DFT results

## orthorhombic BaPbSn [Pnma, #62]
r2SCAN+rVV10 results
net magnetization: 0.00 μB per atom

## BeMoO4 [I-4]
DFT (r2SCAN) results
net magnetization: 0.00 μB per atom

## orthorhombic SmRu2B2 [Fddd, #70]
DFT (r2SCAN) results
remark: 4f moments left out
net magnetization: 0.00 μB per atom

## monoclinic CoGaGe2 [P2/c, #13]
DFT (r2SCAN) results
net magnetization: 0.00 μB per atom

## monoclinic BaInAlSi [Cm, #8]
DFT (r2SCAN) results
net magnetization: 0.00 μB per atom

## BaTi2Se5 [P-3m1]
r2SCAN+rVV10 results
net magnetization: 0.00 μB per atom

## monoclinic FeScSe3 [P21/m, #11]
r2SCAN+rVV10 results
net magnetization: 0.00 μB per atom

## tetragonal Fe6PdCuAl8 [P4/mmm, #123]
DFT (r2SCAN) results
remark: the magnetic order is undecided
net magnetization: 0.30 μB per atom

## BiScSnO5 [I4/mmm]
r2SCAN+rVV10 results
net magnetization: 0.00 μB per atom

## tetragonal LiFe2AlSi2 [P4mm, #99]
DFT (r2SCAN) results
net magnetization: 0.71 μB per atom

## Cs4Au3Sn [I-43m]
DFT (r2SCAN) results
net magnetization: 0.00 μB per atom

## orthorhombic GaSnTaO6 [Pna21, #33]
r2SCAN+rVV10 results
net magnetization: 0.00 μB per atom

## tetragonal Ag4O(SeO4) [I-4, #82]
hybrid DFT (HSE06) results
net magnetization: 0.00 μB per atom

## triclinic GeAs2S5 [P-1, #2]
r2SCAN+rVV10 results
net magnetization: 0.00 μB per atom

## rhombohedral GaTaO3 [R3m, #160]
DFT (r2SCAN) results
net magnetization: 0.00 μB per atom

## K2CuMn2(SeH)Se3 [Aem2]
DFT (r2SCAN) results
net magnetization: 0.00 μB per atom

## trigonal NbVS3 [P321, #150]
r2SCAN+rVV10 results
net magnetization: 0.00 μB per atom

## cubic GaGe14Bi [F-43m, #216]
DFT (r2SCAN) results
net magnetization: 0.00 μB per atom

## tetragonal ordered In0.5Al0.5SiS3 [I4/mcm, #140]
DFT (r2SCAN) results
net magnetization: 0.00 μB per atom

## SrTiCu [P4/nmm]
DFT (r2SCAN) results
net magnetization: 0.00 μB per atom

## trigonal HfInBiSe [P3m1, #156]
r2SCAN+rVV10 results
net magnetization: 0.00 μB per atom

## rhombohedral MnCuP [R-3m, #166]
DFT (r2SCAN) results
net magnetization: 0.00 μB per atom

## monoclinic Nb2V4O9 [Cc, #9]
hybrid DFT (HSE06) results
remark: the magnetic order is undecided
net magnetization: 0.00 μB per atom

## monoclinic Mg3TeO5 [P21/m, #11]
r2SCAN+rVV10 results
net magnetization: 0.00 μB per atom